Computed values

an anatase cell of 8 TiO2 units in which aluminum replaces 2 of the titanium atoms and 1 oxygen atom is missing (lowest arrangement found, (001) film at -2% biaxial strain, space group P1, the ideal anatase cell's axes a ≤ b, single domain at 0 K and fixed strain) was studied in DFT (LDA) (remark: the same calculation in r2SCAN+rVV10 missed its lab check; the anatase cell is partly reconstructed; functionals give different forms of the anatase cell), where its Tr(ε_static)/3 equals 22.5, its zero-frequency dielectric constant for E ⊥ film plane equals 20.2, its total (electronic + ionic) dielectric constant along a equals 19.4, its static dielectric constant along b equals 27.7 and its static dielectric constant along c equals 20.4.

monoclinic (P21/c) ZrO2 where La and Y occupy 3.12% and 3.12% of the cation sites and compensating vacancies occupy 1.56% of the O sites (stress-free, one quasi-random Zr30LaYO63 cell) was studied in DFT-HSE06, where its ⟨ε^S⟩, static relative permittivity equals 19.7, its lowest eigenvalue of the clamped static dielectric tensor equals 17.0, its intermediate principal static dielectric constant (strain-clamped) equals 20.6 and its largest principal static ε_r at constant strain equals 21.7.

monoclinic P21/c ZrO2 doped with 6.25% Ce on the cation sites (clamped to the polar phase's (111) plane at -3% biaxial strain, in its own lowest orientation, one quasi-random Zr30Ce2O64 cell) was studied in r2SCAN+rVV10 (remark: not checked against measurements), where its ⟨ε^S⟩, static relative permittivity equals 21.4, its static relative permittivity perpendicular to the film, strain fixed, long axis ~55° and twofold axis ~55° from the normal, normal in its acute angle equals 23.0, its tr(ε_∞)/3 equals 5.08, its lowest eigenvalue of the clamped static dielectric tensor equals 17.0, its intermediate principal static dielectric constant (strain-clamped) equals 21.7 and its largest principal static ε_r at constant strain equals 25.5.

Within r2SCAN+rVV10, t-phase Hf0.5Zr0.5O2 (space group P42/nmc) with 9.38 cation% Y and 9.38 cation% P (stress-free, one quasi-random Hf13Zr13Y3P3O64 cell) (remark: this method missed its lab check; the tetragonal cell is distorted, and is tetragonal only on average) is found to have a ⟨ε^S⟩, static relative permittivity of 31.7, a lowest eigenvalue of the clamped static dielectric tensor of 23.0, an intermediate principal static dielectric constant (strain-clamped) of 29.9 and a largest principal static ε_r at constant strain of 42.4.

Within DFT-PBEsol, t-phase HfO2 (space group P42/nmc) with 6.25 cation% La and 6.25 cation% Ta (clamped to the polar phase's (001) plane at 0% biaxial strain, in its own lowest orientation, one quasi-random Hf28La2Ta2O64 cell) (remark: the same calculation in r2SCAN+rVV10 missed its lab check; the tetragonal cell is distorted, and is tetragonal only on average) is found to have a ⟨ε^S⟩, static relative permittivity of 31.5, a static κ normal to the film at fixed strain, in-plane fourfold axis of 38.6, a lowest eigenvalue of the clamped static dielectric tensor of 19.7, an intermediate principal static dielectric constant (strain-clamped) of 34.3 and a largest principal static ε_r at constant strain of 40.5.

Within DFT (LDA), SrHfO3 with the perovskite structure ((111) film at -2% biaxial strain, space group P21/c, pseudocubic axes a ≤ b ≤ c, single domain at 0 K and fixed strain) (remark: not checked against measurements) is found to have a Tr(ε_static)/3 of 24.8, a zero-frequency dielectric constant for E ⊥ film plane of 27.8, a total (electronic + ionic) dielectric constant along a of 25.4, a static dielectric constant along b of 24.6 and a static dielectric constant along c of 24.6.

Within DFT-PBEsol, tetragonal (P42/nmc) HfO2 with La on 6.25% of the cation sites, Ce on 3.12% of the cation sites and compensating vacancies on 1.56% of the O sites (stress-free, one quasi-random Hf29La2CeO63 cell) (remark: the same calculation in r2SCAN+rVV10 missed its lab check; the tetragonal cell is distorted, and is tetragonal only on average) is found to have a ⟨ε^S⟩, static relative permittivity of 30.6, a lowest eigenvalue of the clamped static dielectric tensor of 25.8, an intermediate principal static dielectric constant (strain-clamped) of 29.8 and a largest principal static ε_r at constant strain of 36.1.

vacancy-compensated Sb-doped Pca2₁ HfO2, Sb on 18.8% of cation sites and vacancies on 4.69% of O sites (stress-free, one quasi-random Hf26Sb6O61 cell) was studied in r2SCAN+rVV10, where its ⟨ε^S⟩, static relative permittivity equals 23.8, its static dielectric constant for E ∥ a (long axis), clamped cell equals 21.4, its static dielectric constant along b at fixed strain equals 24.7 and its static dielectric tensor component ε_33 at fixed strain, with 3 along the polar axis c equals 25.4.

Within DFT-r2SCAN, polar orthorhombic (Pca21) ZrO2 with Mg on 3.12% of the cation sites and W on 3.12% of the cation sites (stress-free, one quasi-random Zr30MgWO64 cell) is found to have a ⟨ε^S⟩, static relative permittivity of 26.9, a static dielectric constant for E ∥ a (long axis), clamped cell of 22.3, a static dielectric constant along b at fixed strain of 28.9 and a static dielectric tensor component ε_33 at fixed strain, with 3 along the polar axis c of 29.6.

vacancy-compensated Al-doped Pca2₁ ZrO2, Al on 6.25% of cation sites and vacancies on 1.56% of O sites ((001) film at -1% biaxial strain, one quasi-random Zr30Al2O63 cell) was studied in r2SCAN+rVV10 (remark: not checked against measurements), where its ⟨ε^S⟩, static relative permittivity equals 28.9, its static dielectric constant normal to the film at fixed strain equals 39.4, its tr(ε_∞)/3 equals 4.95, its static dielectric constant for E ∥ a (long axis), clamped cell equals 20.9, its static dielectric constant along b at fixed strain equals 26.4 and its static dielectric tensor component ε_33 at fixed strain, with 3 along the polar axis c equals 39.4.

monoclinic (P21/c) ZrO2 with Al on 6.25% of the cation sites, Ga on 6.25% of the cation sites and compensating vacancies on 3.12% of the O sites (stress-free, one quasi-random Zr28Al2Ga2O62 cell) was studied in DFT-r2SCAN, where its ⟨ε^S⟩, static relative permittivity equals 19.2, its lowest eigenvalue of the clamped static dielectric tensor equals 16.9, its intermediate principal static dielectric constant (strain-clamped) equals 19.6 and its largest principal static ε_r at constant strain equals 21.2.

tetragonal (P42/nmc) ZrO2 with Sr on 6.25% of the cation sites and compensating vacancies on 3.12% of the O sites (clamped to the polar phase's (111) plane at +2% biaxial strain, in its own lowest orientation, one quasi-random Zr30Sr2O62 cell) was studied in DFT-PBEsol (remark: the same calculation in r2SCAN+rVV10 missed its lab check; the tetragonal cell is distorted, and is tetragonal only on average; linear only in small fields; the atoms moved further after the cell was relaxed, which leaves some stress), where its ⟨ε^S⟩, static relative permittivity equals 39.8, its static relative permittivity perpendicular to the film plane, strain held fixed, 4-fold axis inclined about 55° to the normal equals 25.4, its lowest eigenvalue of the clamped static dielectric tensor equals 23.7, its intermediate principal static dielectric constant (strain-clamped) equals 30.7 and its largest principal static ε_r at constant strain equals 65.1.